First-principles data

* monoclinic K<sub>6</sub>NaGeVO<sub>8</sub> (#4): hybrid DFT (HSE06) formation enthalpy -1.9 eV atom⁻¹
* Cs2Mo4O13 (P63): r²SCAN+U formation enthalpy -2.0 eV atom⁻¹
* Be7SiN6 (C222), temperature: 300: Boltzmann equation in PET-MAD, on a structure that the potential relaxed and DFT didn't relative coherence contribution to the lattice thermal conductivity at 300 K (BTE, machine-learned potential) 1.01 %, MLIP-BTE ratio of four-phonon to total scattering for heat-conducting modes at T = 300 K 2.4 %, κ-weighted median phonon MFP (MLIP, BTE, 300 K) 62.5 nm, phonon thermal conductivity along a at 300 K from the BTE with MLIP force constants 46.89 W m⁻¹ K⁻¹, lattice thermal conductivity κ<sub>b</sub> at 300 K from BTE calculations with an ML potential 62.54 W m⁻¹ K⁻¹, phonon thermal conductivity along the c axis at 300 K from the BTE with an ML potential 54.29 W m⁻¹ K⁻¹
* rhombohedral Co<sub>5</sub>Pt(02-21) surface (#166): DFT (r2SCAN) work function φ 4.9 eV
* monoclinic BiSb<sub>3</sub>I<sub>2</sub> (#12): r²SCAN+rVV10 formation enthalpy -0.2 eV atom⁻¹
* HgCd2BeTe4 (Pmm2): r²SCAN+rVV10 net magnetic moment μ 0.0 Bohr magnetons per atom
* rhombohedral LuBi<sub>3</sub>O<sub>6</sub> (#148): DFT (r2SCAN) density 8.83 g cm⁻³, E<sub>hull</sub> (compound itself excluded from the hull) 67 meV/atom, E<sub>coh</sub> 4.68 eV atom⁻¹
* cubic Fe<sub>3</sub>Rh (#225): revTPSS formation enthalpy 0.0 eV atom⁻¹
* ThPo4Te (Cmcm): r²SCAN+D4 density 7.95 g cm⁻³, E<sub>hull</sub> (compound itself excluded from the hull) 69 meV/atom, electronic density of states at the Fermi level N(E<sub>F</sub>) 0.01 per eV per atom
* cubic La<sub>6</sub>Mg<sub>23</sub>Bi(311) surface (#225): DFT (r2SCAN) surface energy per unit area 0.9 J m⁻²
* orthorhombic MnCo<sub>2</sub>B<sub>4</sub> (#71): DFT (r2SCAN) bulk modulus 266 GPa
* In3Sn3RuSi2AsO8 (R3): r²SCANh calculated electronic band gap 2.2 eV
* orthorhombic Sc<sub>2</sub>TiO<sub>5</sub> (#36): DFT (r2SCAN) low-frequency dielectric constant 19
* tetragonal Li<sub>2</sub>Rh<sub>3</sub>As (#129): phonons alone in r²SCAN, at 300 K r2SCAN electron mean free path at 300 K 14.2 nm
* rock-salt LaTe (Fm-3m): r²SCAN+rVV10 formation enthalpy -1.8 eV atom⁻¹ [measured: formation enthalpy -279.2 kJ/mol (298 K, Knudsen effusion mass spectrometry)]
* rhombohedral AgRh<sub>3</sub>Se<sub>8</sub> (#148): r²SCAN+rVV10 net magnetic moment μ 0.0 Bohr magnetons per atom
* tetragonal BeB<sub>2</sub>S<sub>4</sub> (#121): DFT (r2SCAN) modulus of rigidity (G) 78 GPa, elastic modulus 187 GPa
* KNaTa2O6 (Fm-3m): DFT (r2SCAN) high-frequency dielectric constant ε<sub>∞</sub> (r2SCAN) 4.78
* orthorhombic NaSn<sub>3</sub>P<sub>3</sub> (#26), temperature: 300, bands: hse06, carriers: holes, doping: 19: r²SCAN's bands fitted to HSE06's (with spin-orbit coupling) bandgap of the input band structure (HSE06 with SOC) 1.67 eV
* rhombohedral Li<sub>17</sub>Mg<sub>5</sub>Pd<sub>7</sub>Ge<sub>7</sub>Te<sub>4</sub> (#160), wavelength: 633, thickness: 10: r²SCAN+rVV10 colour coordinate a* 33, b* value -18, CIELAB chroma 37, planar-surface α<sub>s</sub> 45 %, visible light transmission (VLT) at 10 nm film thickness 84 %, width of the photon-energy range with indefinite permittivity 0.03 eV
* tetragonal PtAuAl<sub>4</sub> (#123): DFT (r2SCAN) mean atomic volume 18 Å^3/atom
* trigonal MnAl<sub>2</sub>Sb<sub>2</sub>Te (#156), gap: HSE06, wavelength: 248, thickness: 500: r²SCAN+rVV10 calculated Kane parameter E<sub>p</sub> for the transition across the lowest direct bandgap 0.19 eV
* orthorhombic Li<sub>3</sub>CdZn<sub>2</sub>In<sub>3</sub>As<sub>3</sub>P<sub>3</sub> (#25): DFT (r2SCAN) density 4.83 g cm⁻³, E<sub>hull</sub> (compound itself excluded from the hull) 68 meV/atom, E<sub>coh</sub> 2.78 eV atom⁻¹
* orthorhombic (NO)(BF<sub>4</sub>) (#19): hybrid DFT (HSE06) calculated electronic band gap 5.2 eV